r2SCAN shifted to the HSE06 gap run on CaIrTeO6 [P-31c] finished: calculated onset above band gap = 0.09 eV, onset of direct absorption at 10 per μm = 1.78 eV, efficiency of an ideal solar cell 0.5 μm thick by direct absorption = 22.3 %
r2SCAN run on SrCa2YPd [P4/mmm] finished: absorption of a small sphere in water (400 to 700 nm) = 48 μm²/μm³, absorption of a small sphere in water (700 to 1350 nm) = 7.0 μm²/μm³
r2SCAN run on ZrCo4Al [F-43m] finished: mean Bader charge (Zr) = 1.50 e, mean Bader charge (Co) = -0.62 e, mean Bader charge (Al) = 0.99 e
r2SCAN run on Mn4Pd5Au [C2/m] finished: resistivity times mean free path along worst axis = 42.9 ×10⁻¹⁶ Ω m²